Crystal, Symmetry, System, Theory, Mean outward shift of the defect site's first shell of neighbours [Å], Largest shift of a host atom [Å]
Bi2Al4O9, Pbam, "neutral Al vacancy (6-fold site), 30-atom cell", PBE, 0.306, 0.674
monoclinic InAl2N3, #8, "neutral V_Al (site 2 of 4), calculated in a cell of 36 atoms", PBE, 0.267, 0.314